Formula, System, Functional, Remark, (0/-1) charge transition level above the a-Si3N4 VBM [eV]
N vacancy near the interface of SiO2 on Si3N4 (model 2), "0.0 Å deep in a-Si3N4, measured from interface 1", HSE06 hybrid DFT, one site in one model; this method missed its lab check, 2.75